{"compound": "WSSe", "system": "sheet, +3% uniaxial strain in its plane, at right angles to a shortest lattice vector", "method": "RPBE", "mean electron mass [electron masses]": 0.35}
{"compound": "MgSiAs2O8", "space_group": "Amm2", "system": "-2% uniaxial deformation along [010]", "method": "r²SCAN", "mean electron mass [electron masses]": 0.42}
{"compound": "CdHg2Te3", "space_group": "C2", "system": "+0.75% uniaxial deformation along [100]", "method": "PBEsol", "mean electron mass [electron masses]": 0.38}
{"compound": "ZnSnO2", "space_group": "P4/nmm", "method": "SCAN", "mean electron mass [electron masses]": 0.36}
{"compound": "ScAlO3", "space_group": "R32", "method": "PBE", "remark": "doubtful", "mean electron mass [electron masses]": 1.91}
{"compound": "Al3As2Sb", "space_group": "Imm2", "method": "LDA", "mean electron mass [electron masses]": 0.33}
{"compound": "ordered Al0.5Ga1.5O3", "space_group": "Cm", "system": "under biaxial strain of +1% in the (010) plane", "method": "TPSS", "mean electron mass [electron masses]": 0.27}
{"compound": "Bi2ScAlO6", "space_group": "P4/mmm", "method": "PBE", "mean electron mass [electron masses]": 0.17}
{"compound": "Sb2SeTe2", "system": "sheet, uniaxial Δa/a0 = -1.5%, with a the shortest lattice vector", "method": "r²SCAN", "mean electron mass [electron masses]": 0.13}
{"compound": "beta-Si3N4", "system": "under biaxial strain of -2% in the (10-10) plane", "method": "GFN1-xTB (tight binding)", "mean electron mass [electron masses]": 1.23, "experiment": "Si3N4 (amorphous): electron mass = 0.5 m_e (film, approximate value)"}
{"compound": "CsTlPtCl3Br3", "space_group": "R3m", "method": "PBE", "mean electron mass [electron masses]": 0.74}
{"compound": "defect chalcopyrite ZnGa2Se4", "space_group": "I-4", "system": "+3% biaxial strain in the (001) plane, other dimensions held", "method": "PBE", "mean electron mass [electron masses]": 0.13}